When Br6 Cr1 Tl1 Y1 (C2) is calculated with r2SCAN+U+rVV10 shifted to the HSE06 gap, the long-wavelength index of refraction is 1.87, the clamped-ion dielectric permittivity ε(∞) is 3.52, the optical constant n at 589 nm is 1.92, the birefringence in the long-wavelength limit is 0.032, the optical anisotropy Δn (589 nm) is 0.036 and the νd is 23. When Mn4Sb3Te (P-6m2) is calculated with r²SCAN, the Mn–Sb nearest-neighbor distance is 2.77 angstrom and the Mn–Te nearest-neighbor distance is 2.88 angstrom. When Cl1 I2 K7 O2 (I4/mmm) is calculated with r2SCAN+rVV10, the energy separation between the two highest valence bands is 0.00 eV. We ran r2SCAN+rVV10 on KAgHfSe2S (P21/m) and found that its conduction-band effective mass is 0.64 m_0. When F6 Hg1 Si1 Tl2 (C2/m) is calculated with r²SCAN, the theoretical energy gap is 3.08 eV. When BeMnGa4Se8 (P-4) is calculated with r²SCAN, the absolute value of eQV_zz/h at the manganese nucleus is 1.41 MHz and the highest zero-field quadrupole resonance frequency of the Mn nuclei is 0.422 MHz. When Na2CaHgF8 (P2/m) is calculated with HSE, the magnitude of the largest Hg magnetic moment within atomic spheres is 0.52 μB and the magnitude of the largest F magnetic moment within atomic spheres is 0.25 μB. When Cu3 Ge4 Sn1 Sr2 (P-4m2) is calculated with r²SCAN, the strontium electric field gradient (Vzz) is 2.54 ×10²¹ V/m², the strontium electric field gradient (EFG) asymmetry parameter is 0.77, the absolute value of eQV_zz/h at the strontium nucleus is 18.7 MHz, the highest zero-field quadrupole resonance frequency of the Sr nuclei is 2.97 MHz, the tin electric field gradient (Vzz) is -8.52 ×10²¹ V/m² and the tin electric field gradient (EFG) asymmetry parameter is 0.00. We ran r²SCAN on Fr5AmO6 (C2/m) and found that its saturation magnetization is 0.077 T. When C40 TaGe₂ is calculated with r²SCAN, the plasma energy ħω_p is 3.84 eV, the root-mean-square Fermi velocity is 4.74 ×10⁵ m/s, the λ × ρ0 is 17.4 ×10⁻¹⁶ Ω m², the lowest Drude plasma frequency is 3.82 eV, the largest principal plasma frequency is 3.88 eV and the product of resistivity and electron mean free path along the most favourable axis is 16.4 ×10⁻¹⁶ Ω m². When Al2 Cr1 W1 (P4mm) is calculated with r²SCAN, the tungsten 5d occupation number per atom is 5.1, the tungsten 5d band centre (filled states only, Fermi level at zero) is -2.48 eV, the chromium 3d occupation number per atom is 5.3, the chromium 3d band centre (filled states only, Fermi level at zero) is -1.71 eV, the aluminum 3p occupation number per atom is 2.2 and the aluminum 3p band centre (filled states only, Fermi level at zero) is -3.80 eV. When Mn₅(SO₃)₂(SO₄)(OH)₄·2H₂O (P2₁/m) is calculated with r2SCAN+U, the enthalpy of formation is -1.56 eV per atom. We ran r²SCAN on Ag2 In1 Sc4 Zn1 (R-3m) and found that its cell volume per atom is 20.3 A^3/atom. We ran HSE on Cu1 O3 Pd1 (Cmmm) and found that its theoretical energy gap is 1.29 eV. When Cr1 Np1 O6 Y1 (P-31c) is calculated with r2SCAN shifted to the HSE06 gap, the refractive index perpendicular to the c axis at 589 nm is 2.39 and the refractive index n in the crystallographic c direction at λ = 589 nm is 2.09. We ran r²SCAN on Pd4 Pt1 Y5 (P4/mmm) and found that its unscreened intraband plasma energy is 6.20 eV, its minimum unscreened plasma energy over polarizations is 5.95 eV, its lowest plasmon energy ħω_pl is 11.11 eV, its plasmonic figure of merit −ε′/ε″ at 633 nm is 0.68, its solar energy absorption of an opaque layer is 39 % and its visible light transmission (VLT) through a 10 nm film is 48 %. We ran r²SCAN on Bi2 Mn1 Pd9 (P4/mmm) and found that its G-modulus is 50.4 GPa, its Young modulus is 136 GPa, its Poisson's ratio ν is 0.35, its D_calc is 12 g/cm3, its bulk modulus is 148 GPa and its universal anisotropy index A^U is 0.26. We ran r2SCAN+rVV10 on C₂₀H₂₂Ag₂F₁₂O₄S₄ (P-1) and found that its H–C nearest-neighbor distance is 1.08 angstrom, its C–O nearest-neighbor distance is 1.25 angstrom, its C–F nearest-neighbor distance is 1.34 angstrom, its C–S nearest-neighbor distance is 1.82 angstrom and its Ag–O nearest-neighbor distance is 2.35 angstrom. When Cu1 Ge4 Ir1 La2 (Amm2) is calculated with r²SCAN, the Cu–Ge nearest-neighbor distance is 2.37 angstrom, the Ir–Ge nearest-neighbor distance is 2.42 angstrom and the La–Ge nearest-neighbor distance is 3.19 angstrom. We ran r²SCAN on Al4 In1 Pt3 Y2 (P-4m2) and found that its absorption cross section per unit volume of a small sphere in water from 400 to 700 nm is 24 μm²/μm³ and its absorption cross section per unit volume of a small sphere in water from 700 to 1350 nm is 5.6 μm²/μm³. We ran r2SCAN+U on Co3CrO8 (Cc) and found that its largest sphere-integrated spin magnetic moment is 1.73 μB, its splitting between spin-up and spin-down bands averaged over the top 1 eV of filled states is 0.046 eV and its average spin splitting in the lowest 1 eV of unoccupied states is 0.090 eV. We ran r2SCAN+rVV10 on H6 Na2 O6 Zr1 (P-3) and found that its E_hull is 11 meV per atom, its cohesion energy is 4.41 eV per atom and its D_calc is 2.82 g/cm3. When Zn2NiAsO6 (C2/c) is calculated with r2SCAN+U, the arsenic 4p occupation number per atom is 1.1, the barycentre of the filled part of the As 4p band referenced to the valence band edge Ev is -5.91 eV, the oxygen 2p occupation number per atom is 5.1 and the barycentre of the filled part of the O 2p band referenced to the valence band edge Ev is -3.24 eV. We ran r²SCAN on Na4HfO4 (P-1) and found that its conduction-band effective mass is 0.52 m_0. We ran r²SCAN on Fe1 H6 Mg2 (Fm-3m) and found that its mean Bader basin volume V_Bader of Mg is 5.4 Å^3, its mean Bader basin volume V_Bader of Fe is 11.5 Å^3 and its mean Bader basin volume V_Bader of H is 7.0 Å^3. When Fe2 Ni1 (C2/m) is calculated with r²SCAN, the cell volume per atom is 11.5 A^3/atom. When Zn1 Zr3 (Pm-3n) is calculated with r²SCAN, the zirconium electric field gradient (Vzz) is 13.3 ×10²¹ V/m², the zirconium electric field gradient (EFG) asymmetry parameter is 0.00, the absolute value of eQV_zz/h at the zirconium nucleus is 56.8 MHz, the highest zero-field quadrupole resonance frequency of the Zr nuclei is 17.0 MHz and the zinc electric field gradient (Vzz) is 0.00 ×10²¹ V/m². We ran r²SCAN on Ru7 Sb6 Ti4 (Im-3m) and found that its average Bader charge of Ti is 1.44 e, its average Bader charge of Ru is -0.70 e and its average Bader charge of Sb is -0.14 e. We ran r²SCAN on Cd3 Cs2 Te4 (Ibam) and found that its r2SCAN Eg w/o SOC is 2.22 eV. When it is measured, the band gap is 2.45 eV (direct). We ran r²SCAN on Al1 Ga2 Hf3 Ni1 Rh2 (Amm2) and found that its unscreened intraband plasma energy is 3.06 eV, its minimum unscreened plasma energy over polarizations is 1.67 eV, its lowest plasmon energy ħω_pl is 17.48 eV, its solar energy absorption of an opaque layer is 46 %, its visible light transmission (VLT) through a 10 nm film is 20 % and its spectral width of the hyperbolic regime is 0.16 eV. When Cl6 Pu1 Sr1 (R-3) is calculated with r2SCAN+rVV10, the valence-band hole effective mass within the ab plane is 13 m_0 and the hole effective mass along the c axis is 2.6 m_0. When pyrochlore Cu₂Hg₂SF₆ is calculated with r²SCAN, the 3d-projected local density of states at the Fermi level per eV per copper atom is 1.24, the 5d-projected local density of states at the Fermi level per eV per mercury atom is 0.002, the 3p-projected local density of states at the Fermi level per eV per sulfur atom is 0.008 and the 2p-projected local density of states at the Fermi level per eV per fluorine atom is 0.094.